compound; theory; remark; result
the reaction MoHOF3* + H* → MoOF3* + H2* on Mo(110); harmonic transition-state theory on optB88-vdW//rev-vdW-DF2; "the same calculation in rev-vdW-DF2 missed its lab check on barriers; only an estimate, as no saddle converged"; "lg(kf/s⁻¹) at 200 °C, site-normalised, unit coverages 4.6; lg(kf/s⁻¹) at 300 °C, site-normalised, unit coverages 6.2; lg(kf/s⁻¹) at 400 °C, site-normalised, unit coverages 7.4; log10(k_rev/s⁻¹) at 300 °C, per site at unit coverages 8.0"
the reaction IrCl(CO)2* → Ir(CO)2* + Cl* on Ir(111); harmonic transition-state theory on rev-vdW-DF2; this method missed its lab check on barriers; "log10(kf/s⁻¹) at 200 °C 9.9; log10(kf/s⁻¹) at 300 °C 10.5; log10(kf/s⁻¹) at 400 °C 11.0; log10(k_rev/s⁻¹) at 300 °C, per site at unit coverages 10.9"